Simulation summary

Calculations on Tl2SiS3 (C2/m) with r2SCAN + spin-orbit coupling yield a magnitude of the valence-band spin splitting of 0.00 meV, a coefficient α of the SOC-induced valence-band spin splitting of 0.00 eV Å, a conduction-band spin splitting Δ_c of 0.00 meV and a conduction-band spin-splitting coefficient α of 0.00 eV Å.

Calculations on ordered W0.25Mo0.75Se2 (P-6m2) with r2SCAN+rVV10 yield a bulk elastic modulus of 50 GPa.

With r2SCAN+rVV10, we obtain for C18H16N14O2Zn (P-1) a calculated hydrostatic deformation potential of the lowest direct gap (dE/d ln V) of 1.92 eV and a bulk modulus of 22.1 GPa.

With DFT (r2SCAN), we obtain for Sr2PdO4 (Pbam) a C11 of 157 GPa, a C12 of 92.6 GPa, a C13 of 44.6 GPa, a C22 of 159 GPa, a C23 of 68.3 GPa and a C33 of 222 GPa.

With r2SCAN+rVV10, we obtain for Tl2Ca2US6 (C2/m) an electric field gradient V_zz at U of 5.16 ×10²¹ V/m² and an asymmetry parameter η of the U EFG tensor of 0.44.

With DFT (r2SCAN), we obtain for La3Ag2Al4 (C2/m) a 3p-projected electron count per Al site in the occupied bands of 2.2 and a DOS-weighted average of E − E_F over occupied Al 3p states of -2.10 eV.

Calculations on PdTa4S8 (P63/mmc) with DFT (r2SCAN) yield a C11 of 213 GPa, a C12 of 74.3 GPa, a C13 of 29.5 GPa and a C33 of 95.9 GPa.

With r2SCAN+rVV10, we obtain for La3NSe3 (Pnma) a 4p-projected electron count per Se site in the occupied bands of 4.6 and an occupied Se 4p band center relative to the valence band maximum of -1.84 eV.

With r2SCAN+rVV10, we obtain for C3H5BrN2O (P21/c) a 2p-projected electron count per C site in the occupied bands of 2.7, an occupied C 2p band center relative to the valence band maximum of -5.45 eV, a 1s-projected electron count per H site in the occupied bands of 0.6, an occupied H 1s band center relative to the valence band maximum of -7.36 eV, a 2p-projected electron count per O site in the occupied bands of 4.5 and an occupied O 2p band center relative to the valence band maximum of -4.79 eV.

Calculations on MgAs4 (P21/c) with DFT (r2SCAN) yield a ⟨V_Bader⟩(Mg) of 6.7 Å3 and a ⟨V_Bader⟩(As) of 27.6 Å3.

Calculations on C14H21NO3Si (P-1) with r2SCAN+rVV10 yield an electron density-of-states effective mass of 8.4 m0, an effective density of states in the conduction band at 300 K of 6.2e+20 cm^-3, an energy offset of the second conduction band from the first of 0.07 eV, a hole effective mass m_p* of 11 m0, a m_dh* of 8.7 m0 and a N_V (300 K) of 6.5e+20 cm^-3.

Calculations on FeSn3(PO4)6 (R3) with r2SCAN+U yield a C15 of 0.0 GPa.